| compound | system | method | remark | strain energy relative to the unstrained cell [meV per formula unit] | in-plane stress (σ_xx + σ_yy)/2 (tensile positive) [GPa] |
|---|---|---|---|---|---|
| LaAlO₃ crystallized in a perovskite lattice | (111) film at -2% biaxial strain, space group C2/m | LDA | not checked against measurements | 62.3 | -10.1 |